| Formula | Space group | Case | Theory | Remark | Result |
|---|---|---|---|---|---|
| cubic CsPbF3 | - | under uniaxial strain of +1% in the [111] direction, other dimensions fixed | PBE+D3(BJ) | - | energy relative to the unstrained cell 0.702 meV/atom; uniaxial stress, positive in tension 0.545 GPa |
| monoclinic ordered Sn0.3Ge0.4Si0.3 | Cm | +1.6% (100) biaxial strain, out-of-plane dimension fixed | GFN1-xTB (tight binding) | - | energy relative to the unstrained cell 6.343 meV/atom; mean in-plane stress, positive in tension 2.359 GPa |
| rhombohedral Ga3B2As4Sb | R3m | +2% (0001) biaxial strain, out-of-plane dimension fixed | PET-OMAD-S (machine-learned potential) | - | energy relative to the unstrained cell 7.742 meV/atom; mean in-plane stress, positive in tension 3.036 GPa |
| HfZr2TiO8 | Cmm2 | +0.8% biaxial strain in the (001) plane | GGA-PBE | - | energy relative to the unstrained cell 1.410 meV/atom; mean in-plane stress, positive in tension 2.520 GPa |
| C40 WSi2 | - | +2% (11-20) biaxial strain, out-of-plane dimension fixed | PET-MAD-S 1.6 (machine-learned potential) | - | energy relative to the unstrained cell 16.23 meV/atom; mean in-plane stress, positive in tension 9.364 GPa |
| trigonal Si6GeC5 | P31m | (0001) plane strained biaxially by +2% | GGA-PBE | doubtful | energy relative to the unstrained cell 12.42 meV/atom |
| B3 AlP | - | under uniaxial strain of -4.5% in the [110] direction, other dimensions fixed | LDA | - | energy relative to the unstrained cell 22.02 meV/atom; uniaxial stress, positive in tension -8.073 GPa |
| orthorhombic Mo5B6 | Cmmm | +3% (010) biaxial strain, out-of-plane dimension fixed | PET-OMat-S (machine-learned potential) | - | energy relative to the unstrained cell 35.26 meV/atom; mean in-plane stress, positive in tension 17.75 GPa |
| tetragonal ordered Ba0.5Sr0.5F2 | P4/nmm | (001) plane strained biaxially by +0.5% | SevenNet-0 (machine-learned potential) | - | energy relative to the unstrained cell 0.336 meV/atom; mean in-plane stress, positive in tension 0.575 GPa |
| triclinic CuFePt2F12 | P-1 | uniaxial strain ∥ [100]: -2.25% | MACE-MPA-0 (machine-learned potential) | - | energy relative to the unstrained cell 0.820 meV/atom; uniaxial stress, positive in tension -0.827 GPa |
| monoclinic Y2TaNbO8 | C2 | +2.4% (010) biaxial strain, out-of-plane dimension fixed | SevenNet-l3i5 (machine-learned potential) | - | energy relative to the unstrained cell 15.48 meV/atom; mean in-plane stress, positive in tension 7.606 GPa |
| Cu3Au-type PaIr3 | - | (001) plane strained biaxially by -1.2% | PET-MAD-S 1.6 (machine-learned potential) | - | energy relative to the unstrained cell 6.050 meV/atom; mean in-plane stress, positive in tension -4.820 GPa |
| tetragonal Zr2Fe | I4/mcm | under uniaxial strain of +1.5% in the [100] direction, other dimensions fixed | PET-OMat-S (machine-learned potential) | - | energy relative to the unstrained cell 1.916 meV/atom; uniaxial stress, positive in tension 2.112 GPa |
| trigonal SiC | P3m1 | (0001) plane strained biaxially by +0.75% | PET-OMat-S (machine-learned potential) | - | energy relative to the unstrained cell 2.071 meV/atom; mean in-plane stress, positive in tension 4.151 GPa |
| cubic ordered Al0.75Ga0.25P | P-43m | +1.6% (111) biaxial strain, out-of-plane dimension fixed | PET-OMat-S (machine-learned potential) | - | energy relative to the unstrained cell 6.541 meV/atom; mean in-plane stress, positive in tension 3.018 GPa |
| NaCl-type SrO | - | uniaxial strain ∥ [001]: +2% | rigid-ion Morse (force field) | - | energy relative to the unstrained cell 3.164 meV/atom; uniaxial stress, positive in tension 2.858 GPa |